Compound; Space group; System; Method; Result
rhombohedral AlLaO3; -; Sr_La–F_O complex; hybrid DFT (HSE06); association energy (neutral pair from neutral constituents, > 0 is attractive) 5.39 eV
S3Sb2; C2/m, #12; Cl_S defect, atomic position 4i: 0.43, 0, 0.15; r2SCAN+rVV10 with HSE06 band edges; spectral width of the emission at T = 300 K (h⁺ capture, initial q = -1) 0.46 eV